CaSnSe2 [R-3m], on the lattice of SrSnSe2 by r2SCAN0 => computed electronic band gap 2.33 eV